According to r2SCAN, AgCuNp2O8 (space group P-1, #2) has an electron density of states mass of 6.6 m_e, an effective density of conduction states at 300 K of 4.3e+20 per cm³, a distance to the next conduction band of its spin of 0.33 eV, a hole mass of 9.6 m_e, a hole density of states mass of 13 m_e and an effective density of valence states at 300 K of 1.1e+21 per cm³.
At the r2SCAN level, Sm4N2S3 (space group C2/m, #12) shows an electron density of states mass of 2.0 m_e, an effective density of conduction states at 300 K of 7.3e+19 per cm³, a distance to the next conduction band of 1.07 eV, a hole mass of 0.83 m_e, a hole density of states mass of 1.2 m_e and an effective density of valence states at 300 K of 3.2e+19 per cm³.
At the r2SCAN level, PdCuAg4 (space group C2/m, #12) shows a resistivity times mean free path along worst axis of 9.75 ×10⁻¹⁶ Ω m².
According to r2SCAN, La6CuGa5 (space group Cmmm, #65) has a width of hyperbolic range of 0.00 eV and a mean interband ε2 from 800 to 2500 nm of 37.
According to r2SCAN, Ti4CrBi2 (space group I4/mcm) has an elastic constant (C11) of 145 GPa, an elastic constant (C12) of 43.0 GPa, an elastic constant (C13) of 37.6 GPa, an elastic constant (C33) of 123 GPa, an elastic constant (C44) of 43.3 GPa and an elastic constant (C66) of 62.1 GPa.
According to r²SCAN+U, Mn2FeCr3O8 (space group R-3m, #166) has a distance to the next valence band of its spin of 0.01 eV.
According to r²SCAN+U, CuCoRhF6 (space group Pc) has a states at the Fermi level per eV per atom of its element (Cu 3d) of 2.44, a states at the Fermi level per eV per atom of its element (Co 3d) of 0.029, a states at the Fermi level per eV per atom of its element (Rh 4d) of 0.45 and a states at the Fermi level per eV per atom of its element (F 2p) of 0.087.
At the HSE06 level, BaFeBP2O9 (space group P-1, #2) shows a calculated least direct gap of 4.04 eV.
According to r2SCAN, NaGdTiO4 (space group P4/nmm, #129) has a field gradient Vzz (Na) of -0.32 ×10²¹ V/m², a field gradient's asymmetry (Na) of 0.00, a quadrupole coupling size (Na) of 0.812 MHz, a highest NQR line (Na) of 0.406 MHz, a field gradient Vzz (Gd) of -21.7 ×10²¹ V/m² and a field gradient's asymmetry (Gd) of 0.00.
At the r2SCAN level, Ta4MoC4 (space group I4/m, #87) shows a plasma frequency of 3.97 eV, a rms Fermi velocity of 5.42 ×10⁵ m/s, a resistivity times mean free path of 18.4 ×10⁻¹⁶ Ω m², a lowest plasma frequency of 3.32 eV, a highest plasma frequency of 4.25 eV and a resistivity times mean free path along best axis of 15.8 ×10⁻¹⁶ Ω m².
At the r2SCAN level, CaCuSb (space group P63/mmc, #194) shows an interband ε2 (3 eV) of 11 and an interband ε2 (5 eV) of 6.8.
According to r²SCAN+U, Ag6NiF8 (space group R-3, #148) has a bulk modulus of 79 GPa.
At the r²SCAN+rVV10 shifted to the HSE06 gap level, Cs3Pr2SmTe6 (space group C2/m) (remark: 4f levels left out) shows a calculated onset above band gap of 0.70 eV, an onset of direct absorption at 10 per μm of 2.70 eV, a direct absorption at 589 nm of 0.00 per μm and an efficiency of an ideal solar cell 0.5 μm thick by direct absorption of 7.6 %.
According to r²SCAN+rVV10, Sc2BiTe (space group R3m) has a mean interband ε2 from 800 to 2500 nm of 15.
According to r2SCAN, La3CoCu2 (space group Pnma, #62) has a magnetic moment of 0.00 μB per atom.
According to r²SCAN+U, Ag2CuZnF6 (space group P21/c, #14) has a field gradient Vzz (Zn) of -3.66 ×10²¹ V/m², a field gradient's asymmetry (Zn) of 0.13, a quadrupole coupling size (Zn) of 10.8 MHz and a highest NQR line (Zn) of 3.23 MHz.